Computed values

crystal & system & theory & remark & result \\
\hline
amorphous Ga-Zn-O with Ga:Zn = 1:2 & Zn atom (with a share of the trapped electrons; neighbours O at 1.90, 1.99 and 2.29 Å; nearest metal Zn at 2.40 Å; 1.69 Å from the defect) at an O vacancy (charge 0; the missing O was bonded to 1 Ga and 3 Zn; nearest metals Zn at 1.7 Å, Zn at 1.8 Å, Zn at 1.9 Å, Ga at 3.0 Å and Zn at 3.2 Å) & r2SCAN ΔSCF & not checked against measurements; a learned potential made the glass; includes a lasting rearrangement of the glass & Zn 2p XPS binding energy shift vs. the mean over Zn atoms in the defect-free film -0.06 eV \\
amorphous In-Ga-Zn-O (In:Ga:Zn = 1:1:2) & Zn atom (with a share of the trapped electrons; neighbours O at 1.94, 2.05 and 2.23 Å; nearest metal In at 2.68 Å; 1.95 Å from the defect) at an O vacancy with one H 4.8 Å away (charge -1; as H on metal; the missing O was bonded to 1 In and 2 Zn; the metals nearest to the vacant site are In at 1.4 Å, Zn at 2.0 Å, Zn at 2.5 Å, Zn at 3.1 Å and Zn at 3.3 Å) & r2SCAN ΔSCF & not checked against measurements; a learned potential made the glass; metals trap two of the electrons, and in HSE06 such forms are almost never as stable as charge +1; without the cell's charged background, about 0.2 eV higher per unit of positive charge & Zn 2p XPS binding energy shift vs. the mean over Zn atoms in the defect-free film 0.06 eV \\
GaN & complex formed by a substitutional Zn impurity at the Ga site and a substitutional Ge impurity at the Ga site (Zn(Ga)–Ge(Ga)), charge 0, atom: Zn with 4 N at 2.00 to 2.07 Å, part of the defect & PBEsol ΔSCF on r2SCAN geometries & such values missed their lab check, which had only other elements & Zn 2p XPS chemical shift vs. Zn on the Ga site (q = -1) 0.49 eV \\
amorphous In-Zn-O with In:Zn = 1:2 & Zn atom (neighbours O at 1.91, 1.99 and 2.11 Å; H at 1.63 Å; nearest metal Zn at 2.67 Å; 1.63 Å from the defect) at an O vacancy holding one H (charge +1; as H on metal; the missing O was bonded to 1 In and 3 Zn; nearest metals Zn at 1.9 Å, Zn at 1.9 Å, In at 2.4 Å, Zn at 2.8 Å and In at 3.0 Å) & HSE06 ΔSCF on r2SCAN geometries & not checked against measurements; a learned potential made the glass; includes a lasting rearrangement of the glass; without the cell's charged background, about 0.2 eV higher per unit of positive charge & Zn 2p XPS binding energy shift vs. the mean over Zn atoms in the defect-free film 0.40 eV \\
amorphous In-Zn-O with In:Zn = 1:5 & Zn atom (with a share of the trapped electrons; neighbours O at 1.92 and 1.98 Å; nearest metal Zn at 2.49 Å; 3.0 Å from the defect) at interstitial H (charge -1; as a hydroxyl; nearest metals Zn at 2.4 Å, Zn at 2.4 Å, Zn at 2.4 Å, Zn at 2.6 Å and Zn at 2.7 Å) & r2SCAN ΔSCF & not checked against measurements; a learned potential made the glass; metals trap two of the electrons, and in HSE06 such forms are almost never as stable as charge +1; includes a lasting rearrangement of the glass; without the cell's charged background, about 0.2 eV higher per unit of positive charge & Zn 2p XPS binding energy shift vs. the mean over Zn atoms in the defect-free film 0.73 eV \\
amorphous Ga-Zn-O with Ga:Zn = 1:5 & Zn atom (neighbours O at 1.90, 1.92, 1.96 and 2.38 Å; nearest metal Zn at 2.58 Å; 2.24 Å from the defect) at an O vacancy (charge +2; the missing O was bonded to 4 Zn; nearest metals Zn at 1.6 Å, Zn at 1.9 Å, Zn at 2.2 Å, Zn at 2.5 Å and Zn at 3.1 Å) & r2SCAN ΔSCF & not checked against measurements; a learned potential made the glass; includes a lasting rearrangement of the glass; without the cell's charged background, about 0.2 eV higher per unit of positive charge & Zn 2p XPS binding energy shift vs. the mean over Zn atoms in the defect-free film 0.59 eV \\
amorphous Ga-Zn-O with Ga:Zn = 5:1 & Zn atom (neighbours O at 1.97, 1.98, 2.12 and 2.17 Å; H at 1.72 Å; nearest metal Ga at 2.69 Å; 1.72 Å from the defect) at an O vacancy holding one H (charge -1; as H on metal; the missing O was bonded to 2 Ga and 1 Zn; nearest metals Ga at 1.6 Å, Ga at 1.6 Å, Zn at 2.3 Å, Ga at 2.9 Å and Ga at 3.1 Å) & r2SCAN ΔSCF & not checked against measurements; a learned potential made the glass; metals trap two of the electrons; without the cell's charged background, about 0.2 eV higher per unit of positive charge & Zn 2p XPS binding energy shift vs. the mean over Zn atoms in the defect-free film 0.20 eV \\
amorphous In-Ga-Zn-O (In:Ga:Zn = 4:1:1) & Zn atom (neighbours O at 1.88, 2.00 and 2.06 Å; H at 1.62 Å; nearest metal In at 3.02 Å; 1.62 Å from the defect) at an O vacancy holding one H (charge -1; as H on metal; the missing O was bonded to 3 In and 1 Zn; nearest metals In at 1.9 Å, Zn at 2.2 Å, In at 2.3 Å, In at 2.5 Å and Ga at 3.2 Å) & LAK ΔSCF on r2SCAN geometries & not checked against measurements; a learned potential made the glass; it may ionize in a larger cell; metals trap two of the electrons, and in HSE06 such forms are almost never as stable as charge +1; without the cell's charged background, about 0.2 eV higher per unit of positive charge & Zn 2p XPS binding energy shift vs. the mean over Zn atoms in the defect-free film -0.46 eV \\